Computed values

According to rev-vdW-DF2, a 5-layer stack of MoS2 in AbA BaB CbC BaB AbA stacking (registry given bottom first, anions in caps) (remark: not checked against measurements) has a lattice constant set equal to that of the freestanding monolayer of 3.163 angstrom, an interlayer binding energy E$_b$ per interface of 22.72 meV/Å^2, a change in electrostatic potential from the bottom vacuum to the top vacuum of 0.0 mV and an out-of-plane dipole moment per unit area P_2D (positive upward) of 0.000 pC/m.
At the optB86b-vdW level, a 5-layer stack of WS2 in AbA BcB CbC AcA CbC stacking (sites lettered from the bottom, anions in capitals) (remark: not checked against measurements) shows a lattice constant set equal to that of the freestanding monolayer of 3.168 angstrom, an interlayer binding energy E$_b$ per interface of 25.18 meV/Å^2, a change in electrostatic potential from the bottom vacuum to the top vacuum of -57.3 mV and an out-of-plane dipole moment per unit area P_2D (positive upward) of -0.507 pC/m.
According to rev-vdW-DF2, a 5-layer stack of BN in Ab Bc Cb Ac Cb stacking (registry given bottom first, anions in caps) (remark: not checked against measurements) has a lattice constant set equal to that of the freestanding monolayer of 2.509 angstrom, an interlayer binding energy E$_b$ per interface of 21.26 meV/Å^2, a change in electrostatic potential from the bottom vacuum to the top vacuum of 133.7 mV and an out-of-plane dipole moment per unit area P_2D (positive upward) of 1.184 pC/m.
According to LDA, AbA/BcB/AbA/BaB/AbA-stacked 5-layer WSe$_2$ (registry given bottom first, anions in caps) (remark: not checked against measurements) has a lattice constant set equal to that of the freestanding monolayer of 3.252 angstrom, a change in electrostatic potential from the bottom vacuum to the top vacuum of -1.1 mV and an out-of-plane dipole moment per unit area P_2D (positive upward) of -0.010 pC/m.
At the LDA level, a 4-layer stack of InSe in AbbA BccB AbbA BccB stacking (sites lettered from the bottom, anions in capitals) (remark: not checked against measurements) shows a lattice constant set equal to that of the freestanding monolayer of 3.951 angstrom, a change in electrostatic potential from the bottom vacuum to the top vacuum of -12.6 mV and an out-of-plane dipole moment per unit area P_2D (positive upward) of -0.112 pC/m.